Simulation summary

orthorhombic Ba2Hf3O8 (Cmmm, #65) / r2SCANh / calculated smallest valence-to-conduction band separation at the same k-point: 5.02 eV / calculated band gap with SOC: 4.79 eV / mass per unit volume: 8.43 g/cc / decomposition energy ΔE_d (compound minus competing phases): 60 meV atom⁻¹
cubic Li3ScO3 (Pm-3m, #221) / HSE / calculated smallest valence-to-conduction band separation at the same k-point: 3.51 eV
CaNb2N4 (Pc) / HSE / calculated smallest valence-to-conduction band separation at the same k-point: 2.61 eV
trigonal InGeSe3 (P-31m, #162) / HSE / calculated smallest valence-to-conduction band separation at the same k-point: 1.73 eV